DFT results

crystal, space group, case, functional, result
Nb2CSb, R-3m, "neutral Sb-site vacancy, 28-atom host supercell", MN12-L, average DOS within approximately ±0.4 eV of the Fermi level 0.627 states/eV per atom
YRh5SnP2, P4/mmm, "Ga atom occupying a Sn lattice site, site fraction 1/4", rev-vdW-DF2, average DOS within approximately ±0.4 eV of the Fermi level 0.454 states/eV per atom
Pd2Ge, P31m, "As atom occupying a Pd lattice site (11-fold site), site fraction 1/18", DFT-PBEsol, energy of substitution 1.56 eV
Cs4HClBr2, P2/m, "Te substituting for Br (site 2 of 2), 1 in 8", hybrid DFT (HSE06), a-axis length 8.628 Å; lattice parameter b 5.039 Å; cell length c 8.771 Å; average bond length at the dopant site (6 nearest neighbors) 3.838 Å; change in cell volume per atom 1.156 %